Simulation summary

With DFT-r2SCAN, we obtain for AgCa3In3Sn2 (space group P-62m) a CIELAB lightness L* of 82, an a* of 2, a b* value of 5 and a C* of 6. With DFT-r2SCAN, we obtain for La2Pd2Si (space group Immm) a CIELAB lightness L* of 77, an a* of -4, a b* value of 6 and a C* of 7. Calculations on Pt6RhW (space group I4/mmm) with DFT-r2SCAN yield a CIELAB lightness L* of 87, an a* of -1, a b* value of 3 and a C* of 3. With DFT-r2SCAN, we obtain for L10 FeNi (space group P4/mmm) a CIELAB lightness L* of 84, an a* of -2, a b* value of 5 and a C* of 6. Calculations on Hf4IrNi3 (space group Pm) with DFT-r2SCAN yield a CIELAB lightness L* of 78, an a* of -2, a b* value of 4 and a C* of 5. Calculations on Bi2Mg2Rh (space group I41/amd) with r²SCAN+rVV10 yield a CIELAB lightness L* of 81, an a* of 0.00, a b* value of 9 and a C* of 9. With DFT-r2SCAN, we obtain for L12 TiIr3 (space group Pm-3m) a CIELAB lightness L* of 82, an a* of -1, a b* value of -5 and a C* of 5. With r²SCAN+rVV10, we obtain for NPtSbSr2 (space group P4/mmm) a CIELAB lightness L* of 75, an a* of -4, a b* value of 2 and a C* of 4.